DFT results

## orthorhombic Ti₃Sn
AM05 results
density of states N(E) averaged over approximately E_F ± 0.2 eV: 0.950 states/eV per atom

## InGeP (space group P3m1), +0.75% biaxial strain in the (0001) plane
PBEsol+D3(BJ) results
remark: doubtful: the gap is so narrow that the bands may be crossed or inverted
calculated smallest valence-to-conduction band gap at the same k-point: 0.080 eV